Calculated properties

crystal	symmetry	system	method	remark	result
monoclinic Ta2WO8	Cm, No. 8	+0.75% isotropic strain within the (001) plane	GGA-PBEsol	-	energy relative to the unstrained cell 2.532 meV/atom; mean in-plane stress, positive in tension 3.992 GPa
triclinic CuBiW2O8	P1, No. 1	+1% isotropic strain within the (001) plane	GGA-PBEsol	-	energy relative to the unstrained cell 1.470 meV/atom; mean in-plane stress, positive in tension 1.768 GPa
Hg3Zn2Te5	I-4m2	+2.4% uniaxial strain along [001], other dimensions held	BEEF-vdW	-	energy relative to the unstrained cell 2.642 meV/atom; uniaxial stress, positive in tension 1.036 GPa
tetragonal CdSnAs2	P-4m2, No. 115	+1.2% isotropic strain within the (001) plane	PET-OMat-S (machine-learned potential)	-	energy relative to the unstrained cell 1.275 meV/atom; mean in-plane stress, positive in tension 0.546 GPa
trigonal Pt7Ni2	P-31m, No. 162	+0.8% isotropic strain within the (11-20) plane	SevenNet-0 (machine-learned potential)	-	energy relative to the unstrained cell 1.564 meV/atom; mean in-plane stress, positive in tension 2.062 GPa
B3PAsSb	Cm	-1.6% uniaxial strain along [100]	GGA-PBEsol	-	energy relative to the unstrained cell 3.660 meV/atom; uniaxial stress, positive in tension -5.152 GPa
tetragonal BiSeO	I4/mmm, No. 139	+2% strain along the [001] axis, no transverse cell relaxation	PET-OMat-S (machine-learned potential)	-	energy relative to the unstrained cell 2.739 meV/atom; uniaxial stress, positive in tension 2.033 GPa
cubic AgBC4N4	P-43m, No. 215	uniaxial strain ε = +0.75% along [111]	PET-MAD-S 1.6+D3(BJ) (machine-learned potential)	-	energy relative to the unstrained cell 0.014 meV/atom; uniaxial stress, positive in tension 0.100 GPa
trigonal MgGeN2	P3m1, No. 156	uniaxial strain ε = -1% along [0001]	PET-MAD-S 1.6 (machine-learned potential)	-	energy relative to the unstrained cell 1.165 meV/atom; uniaxial stress, positive in tension -3.030 GPa
orthorhombic Sr2Mg3O5	Immm, No. 71	uniaxial strain ε = +0.8% along [001]	GGA-PBEsol	-	energy relative to the unstrained cell 0.481 meV/atom; uniaxial stress, positive in tension 1.492 GPa
monoclinic Na2Li2SnO4	C2/m, No. 12	uniaxial strain ε = +3% along [100]	r2SCAN meta-GGA	-	energy relative to the unstrained cell 3.700 meV/atom; uniaxial stress, positive in tension 3.373 GPa
orthorhombic CdSiPBi	I212121, No. 24	+2.4% strain along the [010] axis, no transverse cell relaxation	CAM-B3LYP	-	energy relative to the unstrained cell 4.460 meV/atom; uniaxial stress, positive in tension 2.326 GPa
orthorhombic Ca3MgO4	Cmmm, No. 65	uniaxial strain ε = -1.6% along [001]	BEEF-vdW	-	energy relative to the unstrained cell 2.036 meV/atom; uniaxial stress, positive in tension -2.955 GPa
Sr2MnO4	I4/mmm	-1.2% biaxial strain in the (100) plane	SevenNet-l3i5 (machine-learned potential)	not the ground state	energy relative to the unstrained cell 2.441 meV/atom; mean in-plane stress, positive in tension -2.493 GPa
baddeleyite-type NbNO	-	ε_biax = +1.5% in the (010) plane, all other strains zero	AM05	-	energy relative to the unstrained cell 7.667 meV/atom; mean in-plane stress, positive in tension 8.059 GPa
rhombohedral TlScF6	R-3, No. 148	uniaxial strain ε = +3.6% along [0001]	WC	-	energy relative to the unstrained cell 2.662 meV/atom; uniaxial stress, positive in tension 1.178 GPa
InAl2N3	Imm2	+2.4% biaxial strain in the (001) plane	r2SCAN meta-GGA	-	energy relative to the unstrained cell 9.652 meV/atom; mean in-plane stress, positive in tension 5.365 GPa
rhombohedral BaSnF6	R-3m, No. 166	+2% strain along the [11-20] axis, no transverse cell relaxation	r2SCAN meta-GGA	-	energy relative to the unstrained cell 1.672 meV/atom; uniaxial stress, positive in tension 1.683 GPa
half-Heusler ZrRhBi	-	-2% isotropic strain within the (001) plane	GGA-PBEsol	-	energy relative to the unstrained cell 12.47 meV/atom; mean in-plane stress, positive in tension -4.738 GPa
chalcopyrite CuAlTe2	-	+1.5% isotropic strain within the (100) plane	r2SCAN+D3(BJ)-ATM	-	energy relative to the unstrained cell 2.799 meV/atom; mean in-plane stress, positive in tension 1.092 GPa
tetragonal MgBe2ZnS4	P-42m, No. 111	+2% isotropic strain within the (001) plane	DFT-LDA	-	energy relative to the unstrained cell 4.410 meV/atom; mean in-plane stress, positive in tension 2.101 GPa
tetragonal ZrNbSe4	I-4m2, No. 119	uniaxial strain ε = -0.5% along [001]	r2SCAN meta-GGA	-	energy relative to the unstrained cell 0.086 meV/atom; uniaxial stress, positive in tension -0.314 GPa
tetragonal HfSiO4	I41/amd, No. 141	-1.5% isotropic strain within the (001) plane	PET-OMat-S+D3(BJ) (machine-learned potential)	-	energy relative to the unstrained cell 6.472 meV/atom; mean in-plane stress, positive in tension -6.576 GPa
tetragonal WRu2Ni	P4/mmm, No. 123	uniaxial strain ε = -1% along [001]	MACE-MPA-0 (machine-learned potential)	-	energy relative to the unstrained cell 0.947 meV/atom; uniaxial stress, positive in tension -2.272 GPa